CoAu (space group P4/mmm) by PBE → ⟨ρλ⟩ (orientational average) 7.568 10⁻¹⁶ Ω m², in-plane ρ_0 × λ (⊥ c) 7.790 10⁻¹⁶ Ω m², ρ_0 × λ (∥ c) 7.159 10⁻¹⁶ Ω m², alloy formation energy referenced to the Fm-3m phases of gold and cobalt 250.2 meV/atom
trigonal AlGaInAs₃ (11-20) (space group P3m1), 6.2 Å slab by PBE → E_vac − E_CBM 4.67 eV